Calculated properties

crystal & symmetry & method & result & measured \\
\hline
AgBiS2 & R-3m & PBE & density 7.005 g/cm³; mean distance to the nearest neighbour 2.812 Å; lattice constant a 4.049 Å; lattice constant c 19.09 Å; mean distance from the S site to its 6 nearest neighbours 2.828 Å & a = 4.07, c = 19.06 Å (β, matildite); AgBiS2 (phase not stated): density = 7.02 g/cm³ (300 K, X-ray density) \\
CdGeSe$_{2}$ & P$\bar{6}$m2, No. 187 & r²SCAN+rVV10 & density 4.631 g/cm³; mean distance to the nearest neighbour 2.594 Å; lattice constant a 4.110 Å; lattice constant c 16.81 Å; mean distance from the Ge site to its 3 nearest neighbours 2.648 Å & - \\
Sc$_{2}$GaIn$_{3}$N$_{6}$ & Cm, No. 8 & PBEsol & density 6.981 g/cm³; mean distance to the nearest neighbour 2.206 Å; lattice constant a 14.02 Å; lattice constant b 3.223 Å; lattice constant c 6.374 Å; β of the conventional cell 103.6 ° & - \\
Sc$_{5}$PtSb$_{3}$ & P6$_{3}$/mcm, No. 193 & PBE & density 6.658 g/cm³; mean distance to the nearest neighbour 2.878 Å; lattice constant a 8.715 Å; lattice constant c 5.954 Å; mean distance from the Pt site to its 6 nearest neighbours 2.735 Å & - \\
Li$_{2}$CdSi & P$\bar{6}$m2, No. 187 & r²SCAN & density 3.520 g/cm³; mean distance to the nearest neighbour 2.460 Å; lattice constant a 4.202 Å; lattice constant c 4.763 Å; mean distance from the Si site to its 6 nearest neighbours 2.667 Å & - \\
In2GaAlS6 & P-6m2 & PBEsol & density 4.171 g/cm³; mean distance to the nearest neighbour 2.429 Å; lattice constant a 3.948 Å; lattice constant c 15.30 Å; mean distance from the S site to its first shell of neighbours 2.465 Å & - \\
B2 FeCo & Pm-3m & PBEsol & density 8.653 g/cm³; mean distance to the nearest neighbour 2.428 Å; lattice constant a 2.803 Å; mean distance from the Co site to its 8 nearest neighbours 2.428 Å & density = 8.23 g/cm³ (wairauite, calculated from X-ray cell), a = 2.85 Å (simple cubic) \\
ThPd$_{2}$Ge$_{2}$ & I4/mmm, No. 139 & r²SCAN & density 10.35 g/cm³; mean distance to the nearest neighbour 2.653 Å; lattice constant a 4.323 Å; lattice constant c 10.13 Å; mean distance from the Pd site to its 4 nearest neighbours 2.524 Å & - \\